Q: What does RPBE give for PH3 adsorbate on a clean TiC(100) substrate (molecular adsorption, coverage 0.82 nm⁻²) (remark: at best metastable, as a reacted form is lower in r2SCAN+rVV10)?
A: The d_min(P_ads-Ti_surf) is 2.74 Å.